Task: estimate the HSE06 result for ordered BiSe$_{0.5}$S$_{1.5}$ (space group Cmc2$_1$).
Answer: calculated band gap E$_g$ 1.55 eV

Task: estimate the r²SCAN result for a N interstitial defect in HfZr$_2$Ni$_2$ (space group C2/m).
Answer: binding energy (BE) of one additional N atom 4.34 eV, excess volume of the cell with one added N atom over the pristine cell 0.0 Å³ and difference in total cell magnetic moment (with minus without one interstitial N atom) 0.00 μB

Q: What does r²SCAN give for YAl$_3$C$_3$ (space group R3m)?
A: The ρ$_{calc}$ is 3.90 g/cc, the energy relative to the most stable decomposition products is 36 meV/atom and the cohesive energy (E$_{coh}$) is 5.79 eV atom⁻¹.

Task: estimate the a learned potential, on slabs that it relaxed and DFT didn't result for Nd$_2$MgAg$_2$ (space group P4/mbm) (face: (0 0 1)).
Answer: ⟨γ⟩_Wulff (MLIP-relaxed slabs, not DFT-relaxed) 1.09 J m-2, area fraction of the dominant facet family in the Wulff shape (MLIP-relaxed slabs, no DFT relaxation) 28 %, flatness of the equilibrium crystal shape from slabs relaxed with a machine-learning potential rather than DFT 1.04, equilibrium crystal shape (ECS) elongation from MLFF-relaxed slabs without DFT relaxation 1, Wulff shape sphericity (MLIP-relaxed slabs, no DFT relaxation) 0.97 and area fraction of {001} facets in the Wulff shape (MLIP-relaxed slabs, no DFT relaxation) 5 %